Calculated properties

Q: What does r²SCAN give for a (101) slab of BaNi₂P₂ (I4/mmm) (top layer half a layer of Ba, then Ni)?
A: The surface energy is 0.85 J/m2.

Q: What does r²SCAN give for a (001) slab of Rb₂HgO₂ (I4/mmm) (top layer Rb, then O)?
A: The outer atoms move out from slab middle (Rb) is 0.01 Å.